- In4Sb3As in P-43m, using the Ga4Sb3As cell parameters: PBEsol computed band gap 0.16 eV
- MgCdZn2O4 in P3m1, under biaxial strain of -0.5% in the (0001) plane: PBE computed band gap 0.43 eV
- bismuth antimonate in Cmmm, external pressure of 8 GPa: HSE06@PBE computed band gap 1.88 eV
- aluminium sulphide in P-3m1, using the Al2Se3 cell parameters: PBE+D3(BJ) computed band gap 0.96 eV; vs measured: unstrained Al2S3 (P61): band gap = 4.1 eV